Calculated properties

We ran optB86b-vdW on r²SCAN geometries on vacancy-mediated migration of cobalt in Mo3Si (space group Pm-3n) (on Mo's site, paired with a vacancy of Mo) and found that its magnetic moment of Co in the lowest-energy state is 0 μB.